Calculated properties

tetragonal ZrTaGa4Al6 [I-42m, no. 121] was studied in optB88-vdW, where its density of states within about 0.4 eV of the Fermi energy equals 0.395 states/eV per atom and its maximum phonon frequency at Γ (simulation cell) equals 320.1 cm-1.
tetragonal HfTaGe [P4/nmm, no. 129] was studied in HISS, where its density of states within about 0.4 eV of the Fermi energy equals 0.289 states/eV per atom.
orthorhombic Gd3PdRh5In3 [Imm2, no. 44] was studied in DFT (PBEsol), where its density of states within about 0.4 eV of the Fermi energy equals 0.556 states/eV per atom, its spin polarisation of the electronic states near the Fermi level equals 1.76 %, its maximum phonon frequency at Γ (simulation cell) equals 172.9 cm-1 and its maximum atom-resolved spin moment equals 6.978 μB.
cubic Zn2Ge [Fm-3m, no. 225] was studied in r²SCAN-L, where its density of states within about 0.4 eV of the Fermi energy equals 0.223 states/eV per atom.
Within rVV10, trigonal Nb2SbAu9 [P-3m1, no. 164] (remark: doubtful: a missing or small moment may come from starting with too little spin, or none) is found to have a density of states within about 0.4 eV of the Fermi energy of 0.919 states/eV per atom.
rhombohedral Al6BSb7 [R3m, no. 160] was studied in TPSS, where its density of states within about 0.4 eV of the Fermi energy equals 0.059 states/eV per atom.
tetragonal Ti8Ni2AgPd [I4/mmm, no. 139] was studied in DFT (PBEsol), where its density of states within about 0.4 eV of the Fermi energy equals 0.791 states/eV per atom, its G_VRH equals 58.69 GPa, its VRH Young's modulus equals 155.4 GPa, its maximum phonon frequency at Γ (simulation cell) equals 317.9 cm-1, its energy of mixing ΔE_mix (reference states: Ti4NiPd and Ti4NiAg, both in space group P4/mmm) equals 9.246 meV per atom and its polycrystalline Poisson's ratio ν (Hill average) equals 0.324.
Within r²SCAN+SOC, orthorhombic Ru2CuPtO8 [Immm, no. 71] (under biaxial strain of -0.5% in the (100) plane) is found to have a density of states within about 0.4 eV of the Fermi energy of 0.586 states/eV per atom, an elastic strain energy of 0.579 meV per atom and a mean biaxial stress (tension positive) of -1.662 GPa.
Within rVV10, trigonal Sn3WS6Se2 [P3m1, no. 156] is found to have a density of states within about 0.4 eV of the Fermi energy of 0.237 states/eV per atom, a G_VRH of 20.30 GPa, a VRH Young's modulus of 51.73 GPa, an elastic stiffness coefficient c11 of 116.4 GPa, an elastic stiffness coefficient c12 of 35.14 GPa and an elastic stiffness coefficient c13 of 14.54 GPa.
Within rev-vdW-DF2, tetragonal ordered ZrTaSe0.75S0.25 [I4mm, no. 107] (in the unit cell of Ti4Ta4Se3S) is found to have a density of states within about 0.4 eV of the Fermi energy of 0.492 states/eV per atom.
Within DFT (PBEsol), monoclinic Hf5ZrC [Cm, no. 8] is found to have a density of states within about 0.4 eV of the Fermi energy of 0.854 states/eV per atom, a G_VRH of 67.42 GPa, a VRH Young's modulus of 170.9 GPa, a maximum phonon frequency at Γ (simulation cell) of 572.5 cm-1, an energy of mixing ΔE_mix (reference states: Hf6C and Zr6C, both in space group P-31m) of 0.673 meV per atom and a polycrystalline Poisson's ratio ν (Hill average) of 0.267.
Within r²SCAN+SOC, tetragonal Y3Zn [P4/mmm, no. 123] is found to have a density of states within about 0.4 eV of the Fermi energy of 1.205 states/eV per atom.